Simulation summary

At the DFT-HSE06 level, InAlO₃(101̄0) [P6₃/mmc, No. 194] (thickness t = 11.3 Å) shows an electron affinity χ of 3.78 eV.
According to DFT-PBE, a S-on-C substitution (site 2 of 2) in Hf₂ZrC₃ [Immm, No. 71] (sublattice concentration 1/15) has a unit-cell edge length a of 3.328 Å, a lattice constant b of 4.709 Å, a cell length c of 9.983 Å, an average nearest-neighbor distance at the 6-coordinate dopant site of 2.497 Å and an atomic volume change ΔΩ/Ω0 of 2.520 %.
At the DFT (LDA) level, the neutral Ti vacancy in 1T-TiS₂ (periodic cell with 27 atoms) (remark: doubtful: the cell, or its vacuum, may be too small for this result) shows an electronic density of states near the Fermi level (within about 0.4 eV) of 0.145 states/eV per atom.
At the MACE-MPA-0 (machine-learned potential) level, the (110) surface of Pb3S2Se [I4/mmm] (12.0 Å film) shows a surface energy per unit area of 0.13 J m-2.
At the DFT-r2SCAN level, rock-salt InN(110) (thickness t = 21.4 Å) shows a theoretical energy gap of 0.00 eV. Experiment gives bulk InN (wurtzite, P63mc) a band gap of 0.7 eV (298 K, approximate).
According to DFT-PBEsol, the neutral Zn vacancy (site 3 of 4) in 8H-ZnS (periodic cell with 48 atoms) (remark: doubtful: the moment doesn't fit the electron count, so bands are partly filled on this k-mesh) has a net spin magnetization integrated over the cell of 0.851 μ_B and a largest on-site spin moment of 0.090 μ_B.
According to BLYP, a Nb-on-Sn substitution (next to 3 S and 3 Se) in ordered SnS₁.₂₅Se₀.₇₅ [R3m, No. 160] (sublattice concentration 1/8) (remark: doubtful: it includes the strain energy of another functional's geometry) has a ΔE_sub of -1.63 eV.
According to DFT-PBE, a C-on-B substitution in orthorhombic CrB (sublattice concentration 1/12) (remark: doubtful: it includes the strain energy of another functional's geometry) has a ΔE_sub of 1.55 eV.
According to MACE-MPA-0 (machine-learned potential), ordered InSb₀.₂₅P₀.₇₅ [P4̄3m, No. 215] has a bulk modulus of 59 GPa.
At the DFT-PBEsol level, ZrTiCo2Sb2 [P-4m2] shows an average electron effective mass of 1.87 m_0.
At the DFT-PBEsol level, a neutral Th vacancy (site 1 of 2) in HfTh3Pd12 [P-3m1] (32-atom cell, from the pure elements) shows an E_form of 4.92 eV.
According to DFT-PBE, TiGeSi(001) [C2/c, No. 15] (thickness t = 10.9 Å) has a work function of 3.92 eV.
According to DFT-r2SCAN, a Ge-on-P substitution (next to 4 Al) in InAl₂P₂As [P3m1, No. 156] (sublattice concentration 1/8) (remark: doubtful: it includes the strain energy of another functional's geometry) has a ΔE_sub of 2.14 eV.
At the DFT-PBE level, the (110) surface of Pb5S2Se3 [C2/m] (12.3 Å film) shows a surface energy per unit area of 0.32 J m-2.
At the PW91 level, ordered ScAl₀.₅Ga₀.₅O₃ [R3, No. 146] (remark: doubtful: it includes the strain energy of another functional's geometry) shows an enthalpy of formation of -2.98 eV/atom.
At the PET-OMat-S (machine-learned potential) level, CrB-type YbSi(001) (thickness t = 7.7 Å) shows a surface energy per unit area of 1.24 J m-2.